Computed values

TiPt7(100) surface in I4/mmm, #139, 5.8 Å thick film by SG4 (remark: doubtful: it includes the strain energy of another functional's geometry) → surface energy σ 2.5 J/m²
CaCuAs in P-6m2, #187, neutral vacancy on the As sublattice, periodic cell with 24 atoms by DFT (r2SCAN) → average outward relaxation of the first-neighbor shell around the defect 0.107 Å, max. displacement of host atoms 0.107 Å